DFT results

According to r²SCAN, InLuSe$_2$ in R3m has a min. optical phonon freq. at Γ (imag. as negative) of 37.77 cm⁻¹.
According to optPBE-vdW, LuH$_2$Cl in R-3m (keeping the LuH$_2$Br lattice) has a min. optical phonon freq. at Γ (imag. as negative) of 46.16 cm⁻¹.